formula & space group & theory & electron effective mass [m_e] \\
\hline
Mg4ZnCd2O7 & Cm & PBE & 0.24 \\